When AuLaPd₂ [R3̄m] is calculated with DFT (r2SCAN), the imaginary part of the interband dielectric function at 3 eV is 10 and the imaginary part of the interband dielectric function at 5 eV is 6.3.
We ran r²SCAN+U on O₁₆P₄V₃ [P2₁/c] and found that its saturation magnetic polarisation Js is 0.12 T.
We ran r²SCAN+rVV10 on C₂₂H₃₈O₆ [P1] and found that its calculated smallest direct gap is 4.26 eV.
We ran r²SCAN+rVV10 shifted to the HSE06 gap on Rb2BeMnS4 [Fddd] and found that its calculated optical absorption onset relative to Eg is 0.10 eV, its direct optical absorption onset E_onset at 10 μm⁻¹ is 1.86 eV and its maximum theoretical PV efficiency for a 0.5-micrometer-thick absorber (direct absorption only) is 28.4 %.
When B₂Co₅Mg₂Sn [P4/mbm] is calculated with DFT (r2SCAN), the main component Vzz of the EFG tensor at Mg is 0.59 ×10²¹ V/m², the asymmetry parameter of the electric field gradient at Mg is 0.01, the magnitude of the Mg quadrupole coupling constant is 2.83 MHz, the Mg NQR frequency ν_NQR (highest line) is 0.848 MHz, the main component Vzz of the EFG tensor at Sn is 11.6 ×10²¹ V/m² and the asymmetry parameter of the electric field gradient at Sn is 0.03.
We ran DFT (r2SCAN) on Sc3AsS2 [P-3m1] and found that its absorption cross section per unit volume of a small sphere in water from 400 to 700 nm is 19 μm²/μm³ and its absorption cross section per unit volume of a small sphere in water from 700 to 1350 nm is 22 μm²/μm³.
We ran r²SCAN shifted to the HSE06 gap on AgF₆Ta [P3̄1c] and found that its n(E ⊥ c) at 589 nm is 1.54 and its n (E ∥ c, λ = 589 nm) is 1.56.
When Cs2Pb3F8 [C2/m] is calculated with DFT (r2SCAN), the average Bader charge of Cs is 0.92 e, the average Bader charge of Pb is 1.58 e and the average Bader charge of F is -0.82 e.
When Ca3Mg7Au4 [C2/m] is calculated with DFT (r2SCAN), the imaginary part of the interband dielectric function at 0.5 eV is 119, the imaginary part of the interband dielectric function at 0.75 eV is 76, the imaginary part of the interband dielectric function at 1 eV is 46, the imaginary part of the interband dielectric function at 1.25 eV is 28, the imaginary part of the interband dielectric function at 1.5 eV is 18 and the imaginary part of the interband dielectric function at 2 eV is 10.
When Ca₂Sn₉Sr [P4/mmm] is calculated with DFT (r2SCAN), the density of states at the Fermi level with spin-orbit coupling is 0.27 per eV per atom.
When Tl2MgF4 [I4/mmm] is calculated with DFT (r2SCAN), the ΔEf is -2.74 eV atom⁻¹.
We ran DFT (r2SCAN) on Ag₂BaGe₂ [I4/mmm] and found that its worst-axis resistivity scaling figure of merit ρ0 × λ is 18.3 ×10⁻¹⁶ Ω m².